Calculated properties

ωB97M-V//ωB97X-D3(BJ) gives bond cleavage in gaseous Si(SiCl3)Cl2⁻ yielding Si(SiCl3)Cl⁻ and a neutral Cl atom (remark: not checked against measurements) an E_diss at 0 K of 4.33 eV.
RPBE//r2SCAN+rVV10 gives the reaction O-SiPh(OMe)2* + H2O → O-SiPh(OH)(OMe)* + MeOH (co-reactant's ligand exchange; following O-H* + SiPh(OMe)3 → O-SiPh(OMe)2* + MeOH; the grafted Si is bonded to one O of the surface) on amorphous SiO2 with an areal OH density of 4.1 groups/nm² (1.45 nm² cell) (remark: r2SCAN+rVV10 missed its lab check on barriers; a higher saddle may lie on the way; one patch of a glass that a learned potential made) an Ea (relative to the adsorbed state) of 1.63 eV, an apparent activation energy (TS relative to the separated reactants) of 1.53 eV and a ΔE‡_rev (adsorbed products) of 1.21 eV.
DD-PBE0 on HSE06 geometries gives Cu on Ga's site in wurtzite GaN in P63mc (charge 0, spin 1, about Cs symmetry, nucleus: Ga with 4 N at 1.91 to 1.95 Å, 3.22 Å from the atom with the most spin, mean of 2 alike) a nuclear quadrupole coupling constant (NQCC) of gallium-69 of -6.50 MHz and a ∫(ρ↑ − ρ↓) dV over the atom's Voronoi cell of -0.001 electrons.
r2SCAN meta-GGA predicts that an O atom (bonded to 2 In and 2 Zn; 3.71 Å from the defect) at interstitial H (charge -1; as a hydroxyl; nearest metals In at 2.3 Å, Zn at 2.4 Å, In at 2.5 Å, Zn at 2.5 Å and In at 2.7 Å) in amorphous In-Ga-Zn oxide (In:Ga:Zn = 4:1:1) (remark: not checked against measurements; a learned potential made the glass; it may ionize in a larger cell; metals trap two of the electrons, and in HSE06 such forms are almost never as stable as charge +1; without the cell's charged background, about 0.2 eV higher per unit of positive charge; with the core hole its sign may differ) has an O 1s BE shift (initial state only) vs. mean O BE of the defect-free film of -0.08 eV and an initial-state ΔBE(O 1s) vs. the same atom without the defect of 0.09 eV.
optB88-vdW//r2SCAN+rVV10 gives the reaction N-H* + Hf(NMe2)4 → N-Hf(NMe2)3* + HNMe2 (Hf(NMe2)4 = tetrakis(dimethylamido)hafnium) at a full inhibitor layer of bis(dimethylamino)dimethylsilane (bound by SiMe2(NMe2)2 + H* → SiC4H12N* + C2H7N; 2.0 per nm²), less one molecule per cell, on β-Si3N4(0001) slab carrying 6.0 OH and 6.0 NH surface groups per nm² (1.50 nm² cell) (remark: not checked against measurements; an unconfirmed saddle; other bonds change too; the slab has a lower form) an apparent barrier (transition state vs. separated reactants) of 0.51 eV, an activation energy Ea referenced to the adsorbed state of 1.94 eV and an increase in TS energy caused by the inhibitor, relative to the uninhibited surface, each at its best site of 1.00 eV.
RPBE gives the stack of bcc tantalum (110) topped by hcp ruthenium (0001) (the lowest in energy of 3 small samples, listed from the bottom up, matched at 9:11 surface cells, strained by up to 0.1%, each crystal's close-packed rows turned from the last one's by 5°, with about 50% of the atoms exchanged at random between the two interfacial planes) (remark: the same calculation in r2SCAN missed its lab check; the mixing is imposed, and needn't be stable) a work of adhesion of ruthenium on tantalum, including the energy of demixing of 5.05 J/m².
scalar-relativistic Hartree-Fock predicts that an isolated pair of neutral Ni and Ga atoms (lowest electronic state found, relative to the separate atoms) (remark: not checked against measurements) has a pair interaction energy at an interatomic distance of 1.2 Å of 39.17 eV, a pair interaction energy at an interatomic distance of 1.3 Å of 25.66 eV, a pair interaction energy at an interatomic distance of 1.4 Å of 16.87 eV, a pair interaction energy at an interatomic distance of 1.5 Å of 11.27 eV, a pair interaction energy at an interatomic distance of 1.6 Å of 7.700 eV and a pair interaction energy at an interatomic distance of 1.8 Å of 3.906 eV.
LAK on r2SCAN geometries predicts that an O atom (bonded to 1 In and 3 Zn; 3.65 Å from the defect) at an O vacancy (charge +2; the missing O was bonded to 2 In and 2 Zn; nearest metals In at 2.4 Å, Zn at 2.7 Å, In at 2.8 Å, Zn at 3.2 Å and In at 3.6 Å) in amorphous indium gallium zinc oxide with an atomic ratio of In:Ga:Zn = 2:1:2 (remark: such values missed their lab check; a learned potential made the glass; includes a lasting rearrangement of the glass) has an oxygen-17 quadrupolar coupling C_Q of 2.61 MHz.
DFT (PBEsol) predicts that H segregant at the Ti-terminated Al(111)/TiN(111) coincidence interface (one solute atom per 0.90 nm², matched at 13:12 surface cells, rotated by 16.1°, TiN strained by -1.7% and -1.7%) (remark: the same calculation in r2SCAN missed its lab check; an idealized interface, with no sites tried inside the TiN; the fracture surfaces are metastable; the conductor would break within itself first) has a change in Griffith work of interfacial separation per solute atom (Rice-Wang, negative if embrittling), solute on the aluminum fracture surface of -0.08 eV.
ωB97M-V/SMD//B3LYP-D4 predicts that the first transition state in the wet etching of In2O3 by F⁻(aq), modeled as In-O bond breaking in the In(OH)F(H2O)-OIn(OH)2(H2O) cluster (3 further explicit waters, etchant at 1 mol/L, a path on which the metal first binds the new group; at this point: In-F forms) has an In–O(leaving group) Wiberg bond index of 0.34, an IAO atomic charge at the In centre of 1.58 e, an intrinsic atomic orbital (IAO) charge of the departing oxygen of -0.92 e and a bond order (Wiberg) of the nascent In–F bond of 0.10.
scalar-relativistic r2SCAN gives an isolated system of one neutral magnesium atom and one neutral gold atom (lowest electronic state found, relative to the separate atoms) (remark: not checked against measurements) a pair interaction energy at an interatomic distance of 2 Å of -0.860 eV and a pair interaction energy at an interatomic distance of 2.2 Å of -1.840 eV.
PBEsol + Boltzmann transport predicts that V3B4 in #71 (remark: the same calculation in r2SCAN missed its lab check) has a ρph along the a axis at 673 K of 23.1 μΩ-cm, a ρph along the b axis at 673 K of 30.1 μΩ-cm, a c-axis phonon-limited resistivity at 673 K of 28.6 μΩ-cm and a phonon-limited electrical resistivity at 673 K, averaged over directions of 26.9 μΩ-cm.
PBE0-D3(BJ)//ωB97X-D3(BJ) gives the gas-phase ion-pair formation e⁻ + ZrF3(NH2) → ZrF3⁺ + NH2⁻ + e⁻ (remark: not checked against measurements) an Eth (thermochemical, 0 K) of 11.63 eV.
detailed balance with unit sticking on RPBE//rev-vdW-DF2 gives MoCl5 on Mo(111) (remark: the same calculation in rev-vdW-DF2 missed its lab check on binding energies; some starts fell apart, so it may be short-lived) a log10(k_des/s⁻¹) at 200 °C of -33.8, a log10(k_des/s⁻¹) at 300 °C of -24.8 and a log10(k_des/s⁻¹) at 400 °C of -18.4.
B2GP-PLYP-D3(BJ)//ωB97X-D3(BJ) gives gaseous Zr(MeCp)(OMe) (name: methoxo(methylcyclopentadienyl)zirconium) (remark: the singlet is spin-contaminated, so the true gap is probably about twice this) an electronic energy difference (singlet minus triplet) of 0.14 eV.
LAK on r2SCAN geometries predicts that an In atom (bonded to 4 O and 1 H; to 5 O without the defect; 2.19 Å from the defect) at an O vacancy holding two H (charge 0; as two H on metals; the missing O was bonded to 1 In, 1 Ga and 1 Zn; nearest metals Ga at 1.8 Å, Zn at 2.2 Å, In at 2.3 Å, Zn at 2.8 Å and Ga at 3.6 Å) in amorphous InGaZnO4 (remark: such values missed their lab check, which had only other elements; a learned potential made the glass; includes a lasting rearrangement of the glass) has a ¹¹⁵In quadrupolar coupling constant C_Q of -360 MHz.
ωB97M-V/SMD//B3LYP-D4 gives Ge(OH)3–SnH3 + H2O (aqueous Ge–Sn cleavage, GeSn cluster model) (3 further explicit waters, in pure water, associative path) (remark: this method missed its lab check) a ΔE_elec of the product complex vs. separated reactants of -13.9 kJ/mol.
DFT (PBEsol) predicts that N substituting for Si in an off-center position in Ta2Si in #140 (remark: not checked against measurements) has an E_f − E_f,min for N sites, Ta-rich limit bounded by zero native defect formation energy of 0.00 eV, an E_f − E_f,min for N sites, Si-rich limit bounded by zero native defect formation energy of 3.39 eV and a relative formation energy of N (most stable site = 0) at chemical potentials midway between the two limits of 1.45 eV.
LC-ωPBE-D3(BJ)/SMD//B3LYP-D4 gives the aqueous cleavage of the Si-O bond of Si(OCH3)2(CH2OC(O)(C(CH3)(=CH2)))-OCH3 by acid hydrolysis with H3O⁺ (3 further explicit waters, etchant at 1 mol/L, associative path) (remark: this method missed its lab check; the change with temperature is unreliable; probably too high, as the hydronium must stay beside the bond) a log10 of the Eyring rate constant per bond (s⁻¹) at 80 °C and 1 M etchant of 1.3 and a log10 of the Eyring rate constant per bond (s⁻¹) at 160 °C and 1 M etchant of 1.5.
r2SCAN+rVV10 on rev-vdW-DF2 geometries gives an ordered monolayer of the alkyne C8H6 (Si-H* + R-C≡CH → Si-CH=CHR*, R = phenyl) on Si(111), with one H on each top Si atom (remark: not checked against measurements; a small difference, which magnifies errors) a differential reaction energy per molecule from 3.13 to 3.91 molecules/nm² (negative = favorable) of -3.0 eV and a differential reaction energy per molecule from 3.91 to 5.21 molecules/nm² (negative = favorable) of -2.0 eV.
r2SCAN meta-GGA predicts that C on O's site next to interstitial H in HfO2 in Pca21 (charge -1, at a 4-fold site of O, C1 symmetry, atom: the defect's C, with 1 H, 4 Hf and 3 O as neighbours) has a largest eigenvalue of the on-site force-constant matrix (all other atoms held fixed) of 47.2 eV/Å², a self-force constant along the middle principal axis with the rest of the lattice frozen of 23.1 eV/Å² and a lowest eigenvalue of the single-atom Hessian (all other atoms frozen) of 15.5 eV/Å².
rev-vdW-DF2 predicts that the band of the umbrella of SiH3 bonded to Si (one mode per cell) at the reacting site after the step SiH4(g) → SiH3* + H* (at the two atoms of one dimer (bare Si and bare Si)) on clean Si0.75Ge0.25(001)-2×1 (2.4 nm² cell) (remark: the product may have lower forms) has a vibrational frequency in the harmonic approximation of 828 cm⁻¹.
harmonic transition-state theory on optB88-vdW//rev-vdW-DF2 gives the elementary step AlH(CH3)2Br* + ScBr2* → Al(CH3)2Br* + ScHBr2* on Al/Sc-terminated Al3Sc(111) (remark: the same calculation in rev-vdW-DF2 missed its lab check on barriers; the saddle is only one stage's, and another may be higher; the barrier may be too low, as DFT didn't follow the whole path; DFT didn't follow the whole path) a log10 k_fwd (s⁻¹ per site, unit coverages) at 200 °C of 12.8, a log10 k_fwd (s⁻¹ per site, unit coverages) at 300 °C of 12.7, a log10 k_fwd (s⁻¹ per site, unit coverages) at 400 °C of 12.7 and a log10 of the reverse reaction rate per site in s⁻¹ at unit coverages and 300 °C of 11.6.
ωB97M-V/SMD//B3LYP-D4 with no outer waters gives the aqueous conversion of [Cu(CN)(H2O)3] (roughly tetrahedral, singlet, ligand bound by 1 C) to [Cu(CN)(H2O)] (linear, singlet, ligand bound by 1 C) (balanced by liquid water; ligand, in any protonation state: cyanide) (remark: not checked against measurements) a ΔG⦵ at 25 °C of -9.5 kJ/mol.
rev-vdW-DF2//r2SCAN+rVV10 predicts that the reaction Ca* + 2 F* + 2 SiCl4(g) → Ca vacancy + CaCl2(g) + 2 SiFCl3(g) at a top Ca atom (originally bonded to 7 F) on CaF2(111) (1.52 nm² cell) (remark: r2SCAN+rVV10 missed its lab check on which materials etch) has an energy change of the overall reaction per etched atom of 4.70 eV.
scalar-relativistic r2SCAN predicts that an isolated system of one neutral manganese atom and one neutral niobium atom (lowest electronic state found, positive if the Nb end is positive) has a net electric dipole at a pair distance of 1.2 Å of 0.44 D, a net electric dipole at a pair distance of 1.3 Å of 0.51 D, a net electric dipole at a pair distance of 1.4 Å of 0.59 D, a net electric dipole at a pair distance of 1.5 Å of 0.69 D, a net electric dipole at a pair distance of 1.6 Å of 0.82 D and a net electric dipole at a pair distance of 1.8 Å of 1.04 D.
r2SCAN+rVV10 gives Bi at the coincidence interface of Cu(111) with two sheets of graphene (one solute atom per 0.66 nm², matched at 12:13 surface cells, rotated by 16.1°, graphene strained by -1.5% and -1.5%) (remark: the same calculation in r2SCAN missed its lab check; an idealized interface, with no sites tried inside the graphene) a change in Griffith work of interfacial separation per solute atom (Rice-Wang, negative if embrittling), solute on the copper fracture surface of -0.61 eV and a change in work of separation per unit area (solute on the Cu fracture surface) of -0.15 J/m².
r2SCAN meta-GGA gives w-Al0.67Sc0.33N with 4.17% of the anion sites occupied by C and 4.17% by O (stress-free, one quasi-random Al32Sc16C2N44O2 cell) a c-axis longitudinal speed of sound under open-circuit conditions of 8.85 km s⁻¹.
transition-state theory on r2SCAN+rVV10 gives H2O adsorbed on a full inhibitor layer of 3-hexyne (bound by hexyne + H* → C6H11*; 2.8 per nm²) on model native oxide of Cu: Cu2O(100), bridging OH coverage 5.6 per nm² (1.43 nm² cell) (remark: this method missed its lab check on layers' densities and losses) an Arrhenius activation energy of molecular desorption at 250 °C of 0.48 eV, a log10 A (s⁻¹), molecular desorption, 250 °C of 16.0, a lg(k_des/s⁻¹), molecular desorption, T = 150 °C of 10.3, a lg(k_des/s⁻¹), molecular desorption, T = 250 °C of 11.4, a lg(k_des/s⁻¹), molecular desorption, T = 350 °C of 12.1 and a lg(k_des/s⁻¹), molecular desorption, T = 450 °C of 12.6.
r2SCAN+rVV10//rev-vdW-DF2 predicts that the reaction Al(C2H5)3F* + TiF3* → Al(C2H5)2F* + Ti(C2H5)F3* on Al-terminated γ-TiAl(110) (remark: the same calculation in rev-vdW-DF2 missed its lab check; the energy of spin polarization is rev-vdW-DF2's; a lower minimum lies just before the saddle; the slab's lower magnetic state isn't used) has a barrier height from the separately adsorbed reactants of 0.54 eV.
scalar-relativistic r2SCAN gives an isolated system of one neutral helium atom and one neutral oxygen atom (lowest electronic state found, the interaction energy over the bare nuclei's repulsion) (remark: not checked against measurements) a V(r)/[Z₁Z₂e²/(4πε₀r)] at a separation of 2 Å of 0.00112, a V(r)/[Z₁Z₂e²/(4πε₀r)] at a separation of 2.2 Å of 0.000513 and a V(r)/[Z₁Z₂e²/(4πε₀r)] at a separation of 2.4 Å of 0.000226.
r2SCAN+rVV10//PBE0-D3(BJ) predicts that the gas-phase reaction Al(C2H5)F2 → AlHF2 + C2H4 (remark: the same calculation in ωB97M-V missed its lab check) has a ΔrH(298 K) of 134.7 kJ/mol.